Computed values

1. amorphous indium gallium oxide with an atomic In:Ga ratio of 2:1, O atom (bonded to 1 In and 2 Ga; to 2 In and 2 Ga without the defect; 2.77 Å from the defect) at an O vacancy holding one H (charge +1; as H on metal; the missing O was bonded to 2 In and 1 Ga; nearest metals In at 2.0 Å, In at 2.1 Å, Ga at 2.8 Å, In at 3.1 Å and Ga at 3.2 Å): r2SCAN meta-GGA (remark: such values missed their lab check; a learned potential made the glass; includes a lasting rearrangement of the glass; the sign means little, as η is near 1) C_Q(¹⁷O) 5.27 MHz, electric field gradient asymmetry parameter 0.93